vacuum-separated Hf$_{0.5}$Zr$_{0.5}$O$_2$ (001) slab containing 6 cation planes and constructed from the non-centrosymmetric orthorhombic structure (space group Pca2_1), polar axis c, Hf and Zr in alternate planes, 1×2 cell, with 2 × (OH⁻ added on the positive face and H⁺ added on the negative face), doped with 1 Ce for Hf per 53 Å² cell, dopants in the outermost cation layer at the polarization's positive face
functional: LDA on r²SCAN+rVV10 geometries
remark: not checked against measurements
solution energy (taking up fluorite CeO2 and giving off monoclinic HfO2): -0.205 eV per Ce

free-standing (001) slab of monoclinic (P21/c) ZrO$_2$ with 6 cation layers, 2×1 cell, bare, doped with 1 Ce for Zr per 54 Å² cell, dopants in the second cation layer
functional: one-shot HSE06 on r²SCAN+rVV10 orbitals and geometries
remark: not checked against measurements
solution energy (taking up fluorite CeO2 and giving off monoclinic ZrO2): 0.156 eV per Ce